First-principles data

Sr₂RuBiO₆ [Fm3̄m]; PET-OMat-S (machine-learned potential) (remark: not the ground state); lowest ω_opt(Γ) (< 0 if imaginary): -183.8 cm-1
HfWO₅ [I4mm]; CHGNet 0.3.0 (machine-learned potential); lowest ω_opt(Γ) (< 0 if imaginary): -149.1 cm-1
Mg2GeSiN4 [Pc]; PET-OMat-S (machine-learned potential); lowest ω_opt(Γ) (< 0 if imaginary): 170.0 cm-1
SnSi₂Ge₃ [Imm2], ε_biax = +1.2% in the (001) plane; DFT (PBEsol); lowest ω_opt(Γ) (< 0 if imaginary): 63.85 cm-1